Simulation summary

At the r2SCAN meta-GGA level, C on O's site next to F on O's site in bixbyite In2O3 [Ia-3] (charge +1, atom: In with 4 O at 2.16 to 2.26 Å, 1 C at 2.20 Å and 1 F at 2.44 Å, 2.2 Å from the defect) shows a QTAIM atomic charge of In in the ground state of 1.71 e and a defect-induced change in the Bader charge on indium of -0.23 e.
At the r2SCAN meta-GGA level, a P substitutional on O in GaInO₄Zn [P2/m, #10] (Ga and Zn ordered in rows, charge -1, on the O site with 1 Zn at 1.98 Å and 3 In at 2.15 to 2.17 Å, atom: In with 5 O at 2.09 to 2.32 Å and 1 P at 2.39 Å, 2.4 Å from the defect) shows a QTAIM atomic charge of In in the ground state of 1.68 e and a defect-induced change in the Bader charge on indium of -0.26 e.